Calculated properties

Task: estimate the G0W0@ωB97X-D3(BJ)//ωB97X-D3(BJ) result for gaseous Rh(hfac)(CO) (name: carbonyl(hexafluoroacetylacetonato)rhodium) (remark: not checked against measurements).
Answer: binding energy of the occupied level numbered 31 from the HOMO, degenerate sets counted once 35.1 eV and binding energy of the occupied level numbered 32 from the HOMO, degenerate sets counted once 38.4 eV

Task: estimate the G0W0@ωB97X-D3(BJ)//ωB97X-D3(BJ) result for gaseous Cu(dmae)2 (name: bis(2-dimethylaminoethoxo)copper) (remark: not checked against measurements).
Answer: binding energy of the occupied level numbered 31 from the HOMO, degenerate sets counted once 14.3 eV, binding energy of the occupied level numbered 32 from the HOMO, degenerate sets counted once 14.4 eV, binding energy of the occupied level numbered 33 from the HOMO, degenerate sets counted once 14.7 eV, binding energy of the occupied level numbered 34 from the HOMO, degenerate sets counted once 14.9 eV, binding energy of the occupied level numbered 35 from the HOMO, degenerate sets counted once 14.9 eV and binding energy of the occupied level numbered 36 from the HOMO, degenerate sets counted once 15.8 eV

Task: estimate the G0W0@ωB97X-D3(BJ)//ωB97X-D3(BJ) result for gaseous Co(EtCp)H (name: (ethylcyclopentadienyl)hydridocobalt) (remark: not checked against measurements).
Answer: binding energy of the occupied level numbered 31 from the HOMO, degenerate sets counted once 22.5 eV, binding energy of the occupied level numbered 32 from the HOMO, degenerate sets counted once 24.7 eV and binding energy of the occupied level numbered 33 from the HOMO, degenerate sets counted once 27.2 eV

Task: estimate the G0W0@ωB97X-D3(BJ)//ωB97X-D3(BJ) result for gaseous CoCp(py) (name: (cyclopentadienyl)(pyridine)cobalt) (remark: not checked against measurements).
Answer: binding energy of the occupied level numbered 31 from the HOMO, degenerate sets counted once 25.9 eV and binding energy of the occupied level numbered 32 from the HOMO, degenerate sets counted once 29.9 eV

Q: What does G0W0@ωB97X-D3(BJ)//ωB97X-D3(BJ) give for gaseous Ni(dmamp) (name: (1-dimethylamino-2-methyl-2-propoxo)nickel) (remark: not checked against measurements)?
A: The binding energy of the occupied level numbered 31 from the HOMO, degenerate sets counted once is 20.3 eV, the binding energy of the occupied level numbered 32 from the HOMO, degenerate sets counted once is 21.8 eV, the binding energy of the occupied level numbered 33 from the HOMO, degenerate sets counted once is 22.6 eV, the binding energy of the occupied level numbered 34 from the HOMO, degenerate sets counted once is 23.6 eV, the binding energy of the occupied level numbered 35 from the HOMO, degenerate sets counted once is 23.8 eV and the binding energy of the occupied level numbered 36 from the HOMO, degenerate sets counted once is 28.2 eV.

Q: What does G0W0@ωB97X-D3(BJ)//ωB97X-D3(BJ) give for gaseous Ru(allyl)2(cod) (name: bis(allyl)(1,5-cyclooctadiene)ruthenium) (remark: not checked against measurements)?
A: The binding energy of the occupied level numbered 31 from the HOMO, degenerate sets counted once is 24.7 eV and the binding energy of the occupied level numbered 32 from the HOMO, degenerate sets counted once is 25.7 eV.

Q: What does G0W0@ωB97X-D3(BJ)//ωB97X-D3(BJ) give for gaseous Co(C2Me2)(CO)(NO) (name: (2-butyne)(carbonyl)(nitrosyl)cobalt) (remark: not checked against measurements; spin-contaminated)?
A: The binding energy of the occupied level numbered 31 from the HOMO, degenerate sets counted once is 22.3 eV, the binding energy of the occupied level numbered 32 from the HOMO, degenerate sets counted once is 23.9 eV, the binding energy of the occupied level numbered 33 from the HOMO, degenerate sets counted once is 25.3 eV, the binding energy of the occupied level numbered 34 from the HOMO, degenerate sets counted once is 34.9 eV and the binding energy of the occupied level numbered 35 from the HOMO, degenerate sets counted once is 35.9 eV.

Q: What does G0W0@ωB97X-D3(BJ)//ωB97X-D3(BJ) give for gaseous Co(acac)(C2H4) (name: (acetylacetonato)(ethylene)cobalt) (remark: not checked against measurements)?
A: The binding energy of the occupied level numbered 31 from the HOMO, degenerate sets counted once is 15.0 eV, the binding energy of the occupied level numbered 32 from the HOMO, degenerate sets counted once is 16.0 eV, the binding energy of the occupied level numbered 33 from the HOMO, degenerate sets counted once is 16.0 eV, the binding energy of the occupied level numbered 34 from the HOMO, degenerate sets counted once is 16.2 eV, the binding energy of the occupied level numbered 35 from the HOMO, degenerate sets counted once is 17.4 eV and the binding energy of the occupied level numbered 36 from the HOMO, degenerate sets counted once is 19.1 eV.